Crystal & Space group & Theory & Remark & Net moment [μB/atom] \\
\hline
wurtzite GeSi & P63mc & HSE06 hybrid DFT & - & 0.00 \\
InCa$_3$As$_3$ & Pnma & r2SCAN+rVV10 & - & 0.00 \\
Be$_3$TeSe$_2$ & Cc & r2SCAN+rVV10 & - & 0.00 \\
KMo6Se2S10 & P-1 & revTPSS & - & 0.00 \\
Hg$_2$AgBa$_2$CsTe$_2$Se$_2$F$_2$ & Cm & r2SCAN meta-GGA & - & 0.00 \\
HfThPb$_2$S$_6$ & P2$_1$/c & r2SCANh & - & 0.00 \\
CuAlSnS4 & I-4 & r2SCAN meta-GGA & - & 0.00 \\
SrGe$_2$O$_5$ & Cmce & HSE06 hybrid DFT & - & 0.00 \\
InPt$_5$Si & P4/mmm & r2SCAN meta-GGA & - & 0.00 \\
Nb$_2$Zr$_2$NaGe$_2$O & P4/nmm & DFT (PBEsol) & - & 0.00 \\
MgSn$_2$B$_2$O$_{12}$C$_2$ & R$\bar{3}$ & r2SCAN+rVV10 & - & 0.00 \\
AlPt$_2$Ir$_3$Zr$_3$RbAs$_3$ & R3m & r2SCAN meta-GGA & - & 0.00 \\
AlScSrO$_4$ & Pnma & HSE06 hybrid DFT & - & 0.00 \\
LiNH2 & P21212 & vdW-DF3-opt2 & - & 0.00 \\
In$_4$SbTe$_3$ & I4/mmm & r2SCAN+rVV10 & - & 0.00 \\
Be$_4$Hg$_{15}$GdAsSe$_{19}$ & P1 & r2SCAN+rVV10 & the magnetic order is undecided & 0.17 \\
Ga$_2$CoW$_3$C & Fd$\bar{3}$m & DFT (PBEsol) & - & 0.00 \\
BaThCuZnSi2 & P21/m & r2SCAN meta-GGA & the magnetic order is undecided & 0.08 \\
BiBaRbF$_6$ & P3 & r2SCAN+U & - & 0.00 \\
Au$_5$Cu$_7$ & C2/m & r2SCAN-L & - & 0.00 \\
ReTe$_2$ & P$\bar{1}$ & r2SCAN+rVV10 & - & 0.00 \\
Ag$_2$GeSeS$_2$ & Cmc2$_1$ & r2SCAN meta-GGA & - & 0.00 \\
Pd$_3$RhSi$_2$ & Pn$\bar{3}$m & r2SCAN meta-GGA & - & 0.00 \\
Fe$_2$Zr$_2$GeSi & Pmn2$_1$ & r2SCAN meta-GGA & - & 0.69 \\
PbMo6O12 & I4/m & HSE06 hybrid DFT & - & 0.00 \\
Mo$_5$WY$_6$O$_{18}$ & P2$_1$ & r2SCAN+U & - & 0.00 \\
TaLi$_4$Sb$_{11}$O$_{32}$ & Fmmm & HSE06 hybrid DFT & - & 0.00 \\
Ca$_{10}$CoCr$_9$O$_{40}$ & P1 & r2SCAN+U & the magnetic order is undecided & 0.00 \\
Sm$_4$H$_4$O$_{21}$Se$_4$ & P1 & r2SCAN+rVV10 & 4f moments left out & 0.00 \\
ThTl$_2$Te$_3$ & P6$_3$/mcm & r2SCAN+rVV10 & - & 0.00 \\
Al$_2$MgTe$_4$ & I$\bar{4}$2m & r2SCAN+rVV10 & - & 0.00 \\
BaCdTe2 & I4/mcm & r2SCAN+rVV10 & - & 0.00 \\